Computed values

According to LDA, BaPt2P (I41/amd) (+4.5% biaxial strain in the (110) plane) has a density of states within about 0.2 eV of the Fermi level of 0.336 states/eV per atom, an energy relative to the unstrained cell of 39.43 meV/atom and a mean in-plane stress, positive in tension of 5.598 GPa.